r²SCAN predicts that MoZn3Ga3 in R-3m has a volume of 15.9 Å³/atom.